DFT results

Calculations on In₂Ga₂PSb₃ (#115) with N12 yield a compression modulus of 51 GPa.
Calculations on TaNbZn₆ (#123) with SevenNet-l3i5 (machine-learned potential) yield a compression modulus of 134 GPa.
With MACE-MPA-0+D3(BJ) (machine-learned potential), we obtain for InGaSeTe (#187) a compression modulus of 27 GPa.
With SevenNet-l3i5 (machine-learned potential), we obtain for DyZnAl (#189) a compression modulus of 70 GPa.
With r²SCAN, we obtain for Sc₃Ga₂N₅ (#119) a compression modulus of 163 GPa.
Calculations on Rb4CsH5 (R-3m) with SevenNet-0 (machine-learned potential) yield a compression modulus of 15 GPa.
With r²SCAN, we obtain for V₄Mn (#87) a compression modulus of 216 GPa.
With MACE-MPA-0 (machine-learned potential), we obtain for MoRh2Co (Cmcm) a compression modulus of 277 GPa.